Computed values

According to rVV10, triclinic C16H11ITe [P1, #1] (remark: doubtful) has a hole mass (harmonic mean over directions) of 3.579 m_e. At the MACE-MPA-0 (machine-learned potential) level, Pt3Mg7 [Im-3m] shows a volume of 20.1 Å³ per atom. According to PBEsol, Fe5Si [C2/m] (spins ferromagnetic) has a density of states within about 0.2 eV of the Fermi level of 0.803 states/eV per atom, a spin polarisation near the Fermi level of 16.55 % and a largest spin moment on one atom of 2.225 μB. According to HSE06, In2Ga2SbTe3 [Imm2] (on the lattice of Al2In2SbTe3) has a density of states within about 0.2 eV of the Fermi level of 0.276 states/eV per atom. At the HSE12s level, Ca4Pt4Si3Ge [R3] shows a density of states within about 0.4 eV of the Fermi level of 0.211 states/eV per atom. At the r²SCAN+rVV10 level, tetragonal Al4Ni3Ru2Ta [P4mm, #99] (remark: doubtful: it includes the strain energy of another functional's geometry) shows a formation energy of -0.62 eV per atom. At the WC level, trigonal Cs2I6NaV [P-3m1, #164] (+4.5% shear strain between [1-100] and [0001]) shows a net magnetic moment of 0.20 μB per atom. According to HSE06, cubic Be3HgS4 [P-43m, #215] has a theoretical smallest direct gap of 3.435 eV.